crystal; space group; functional; formation energy [eV/atom]
La2ScNiPt2C4; Pm; r²SCAN; -0.47